{"compound": "tetragonal Ag6SnSb", "space_group": "P4/mmm, no. 123", "system": "Cd substitutional on Sn, 1 in 4", "method": "r2SCAN+SOC", "remark": "doubtful", "ΔE_sub [eV]": -0.21}
{"compound": "tetragonal V5MoFe2", "space_group": "I4/mmm, no. 139", "method": "mBEEF", "near-Fermi-level density of states (DOS, window half-width ≈ 0.4 eV) [states/eV per atom]": 0.619}
{"compound": "Zr6CuTe2", "space_group": "P-62m", "method": "optB88-vdW", "near-Fermi-level density of states (DOS, window half-width ≈ 0.2 eV) [states/eV per atom]": 0.575}
{"compound": "monoclinic Zr2Sn2S7Se", "space_group": "Pm, no. 6", "system": "isolated sheet, 1 layer", "method": "GW (G0W0 from PBEsol)", "calculated band gap [eV]": 1.51}
{"compound": "monoclinic Au2Ag7Ga2", "space_group": "C2/m, no. 12", "method": "r2SCAN+SOC", "remark": "doubtful: it includes the strain energy of another functional's geometry", "E_f [eV/atom]": -0.02}
{"compound": "monoclinic Hf8C3N2", "space_group": "C2/m, no. 12", "system": "Se substitutional on C (site 2 of 2), 1 in 6", "method": "GGA-PBEsol", "near-Fermi-level density of states (DOS, window half-width ≈ 0.4 eV) [states/eV per atom]": 0.442}
{"compound": "trigonal Ba3NiGe2O8", "space_group": "P-3m1, no. 164", "system": "Ga substitutional on Ge, 1 in 4", "method": "r2SCAN meta-GGA", "net μ_spin per cell [Bohr magnetons]": 5, "highest spin magnetic moment among all atomic sites [Bohr magnetons]": 1.996}
{"compound": "Hf2Ti4In3", "space_group": "C2/m", "system": "(100) surface, 6.9 Å film", "method": "r2SCAN+D3(BJ)", "specific surface energy [J/m2]": 2.04}
{"compound": "tetragonal TlHBr2", "space_group": "I4/mcm, no. 140", "system": "(100) surface, 11.0 Å film", "method": "r2SCAN meta-GGA", "electron affinity χ [eV]": 3.32}
{"compound": "NiSbTe", "space_group": "P213", "system": "(001) surface, 12.5 Å film", "method": "HSE06 hybrid DFT", "E_vac − E_F [eV]": 4.72}
{"compound": "trigonal ScNb2B6", "space_group": "P-31m, no. 162", "system": "neutral B-site vacancy, 54-atom cell, from the pure elements", "method": "HSE06 hybrid DFT", "remark": "doubtful: it includes the strain energy of another functional's geometry", "defect formation enthalpy ΔH_f [eV]": 1.77}
{"compound": "orthorhombic FeRu3Al12", "space_group": "Amm2, no. 38", "method": "GGA-PBEsol", "FeAl3–RuAl3 mixing energy (P42/mnm endmembers as reference) [meV/atom]": 3.956}